Computed values

monoclinic Sr8PdIn2 [C2/m]; r2SCAN meta-GGA; calculated band gap 0.00 eV
monoclinic K3CeF7 [Cm]; r2SCAN meta-GGA; calculated band gap 3.32 eV
monoclinic SrIn2NpBr8 [P2/m]; HSE06 hybrid DFT; calculated band gap 1.32 eV
triclinic C5H7N11O6 [P-1]; HSE06 hybrid DFT; calculated band gap 2.94 eV
triclinic C11H16O5 [P-1]; HSE06 hybrid DFT; calculated band gap 5.09 eV
La4CuSe3 [P2/c]; HSE06 hybrid DFT; calculated band gap 0.00 eV
CaPb3 [Pm-3m]; r2SCAN meta-GGA; calculated band gap 0.00 eV; vs experimental value: band gap 0 eV (L1_2, a metal, no gap)
monoclinic PdTe2O5 [C2/c]; HSE06 hybrid DFT; calculated band gap 2.59 eV
triclinic C30H24Mo4N6Ni2O14 [P-1]; HSE06 hybrid DFT; calculated band gap 3.42 eV
GdCuO3 [R-3c]; HSE06 hybrid DFT; calculated band gap 2.05 eV
orthorhombic Rb2FeSnBr6 [Immm]; HSE06 hybrid DFT; calculated band gap 2.60 eV
C17H10Br2F2N6 [P21/m]; HSE06 hybrid DFT; calculated band gap 3.56 eV
monoclinic KAgZrTe3 [P2_1/m]; HSE06 hybrid DFT; calculated band gap 0.58 eV
tetragonal CaAu8Ga4 [I4/mmm]; r2SCAN meta-GGA; calculated band gap 0.00 eV
BaSnGe [P63/mmc]; HSE06 hybrid DFT; calculated band gap 0.00 eV
monoclinic CHF2KO4S2 [P2_1/c]; HSE06 hybrid DFT; calculated band gap 6.69 eV
tetragonal NaAmMo2O8 [I-4]; HSE06 hybrid DFT; calculated band gap 3.40 eV
cubic indium germanate; GW (G0W0 from r²SCAN); calculated band gap 3.44 eV; vs experimental value: In2Ge2O7 (C2/m): band gap 4.43 eV
double perovskite LiLa2ReO6; HSE06 hybrid DFT; calculated band gap 1.57 eV
double perovskite Sr2YIrO6 [P2_1/c]; HSE06 hybrid DFT; calculated band gap 0.89 eV
monoclinic C17H17BrO5 [P2_1]; r²SCAN+rVV10; calculated band gap 3.76 eV
tetragonal Mn2CoPt9 [P4/mmm]; r2SCAN meta-GGA; calculated band gap 0.00 eV
orthorhombic copper manganite (CuMn2O4) [Imma]; HSE06 hybrid DFT; calculated band gap 1.53 eV
Ni8FeS8 [Fm-3m]; r2SCAN meta-GGA; calculated band gap 0.00 eV
orthorhombic BaSr2MgSe4 [Cmcm]; HSE06 hybrid DFT; calculated band gap 2.80 eV
orthorhombic SrAu2Ga5 [Immm]; r2SCAN meta-GGA; calculated band gap 0.00 eV
monoclinic Tl3SeBr [C2/m]; HSE06 hybrid DFT; calculated band gap 0.77 eV
orthorhombic ScFeIr [Imma]; HSE06 hybrid DFT; calculated band gap 0.00 eV
orthorhombic CaCrSi2O6 [Pbca]; HSE06 hybrid DFT; calculated band gap 3.99 eV
FePd3Cu2 [Cmmm]; HSE06 hybrid DFT; calculated band gap 0.00 eV
monoclinic Fe3CoAs8 [P2/m]; r2SCAN meta-GGA; calculated band gap 0.00 eV
trigonal SrCaCu2Sb2 [P-3m1]; HSE06 hybrid DFT; calculated band gap 0.33 eV